Calculated properties

crystal, symmetry, theory, V/N [Å³ per atom]
orthorhombic Ba2PtO4, "Cmmm, No. 65", SevenNet-l3i5 (machine-learned potential), 20.2